{"formula": "rhombohedral Ra3Pd8 intermetallic", "sg": "R3m", "case": "H_i defect", "xc": "r²SCAN", "binding energy (BE) of one additional H atom [eV]": 0.93, "relaxation volume Ω_rel of an interstitial hydrogen atom [Å³]": 3.0, "change in total cell magnetisation on addition of one hydrogen atom [μB]": 0.00}
{"formula": "tetragonal ordered Ta0.8Nb0.2C", "sg": "I4/m", "case": "H_i defect", "xc": "r²SCAN", "binding energy (BE) of one additional H atom [eV]": -1.92, "relaxation volume Ω_rel of an interstitial hydrogen atom [Å³]": 3.9, "change in total cell magnetisation on addition of one hydrogen atom [μB]": 0.00}